SevenNet-0 (machine-learned potential) run on orthorhombic SrAl2HfO6 (#44) (remark: without LO-TO splitting) finished: highest phonon wavenumber at q = 0 (without LO–TO splitting) = 762 cm^-1
DFT-PBEsol run on ZrCrO5 (Pm) finished: heat of formation = -2.25 eV atom⁻¹